{"formula": "Al1 Cs2 F6 Tl1", "sg": "Fm-3m", "xc": "r²SCAN", "formation energy per atom [eV per atom]": -3.21}
{"formula": "Au2 Gd6 Ir1", "sg": "P-62m", "xc": "r²SCAN", "crystallographic density Dx [g/cm^3]": 10.72, "energy above the lowest-energy combination of other phases [meV/atom]": 25, "E_coh per atom [eV per atom]": 4.85, "DOS at the Fermi level [per eV per atom]": 0.84}